Simulation summary

Task: estimate the TPSS result for ordered K0.5Li0.5BiO3 in #155 (remark: doubtful: the gap is so narrow that the bands may be inverted).
Answer: directionally averaged hole effective mass (harmonic mean) 2.813 mₑ

Task: estimate the GGA-PBEsol result for titanium orthosilicate in #3 (remark: doubtful).
Answer: directionally averaged hole effective mass (harmonic mean) 2.198 mₑ

Q: What does rVV10 give for trigonal selenium in #152 (+3% biaxial strain in the (0001) plane, other dimensions held)?
A: The directionally averaged hole effective mass (harmonic mean) is 0.368 mₑ, the total energy per atom referenced to zero strain is 5.891 meV per atom and the average in-plane normal stress (+ tensile, − compressive) is 1.062 GPa.
Experiment gives unstrained Se (trigonal, P3121) a hole mass of 1.4 m_e (density-of-states).

Q: What does GGA-PBE give for LiAlTi2O6 in #25 (at 9 GPa) (remark: doubtful)?
A: The directionally averaged hole effective mass (harmonic mean) is 1.436 mₑ.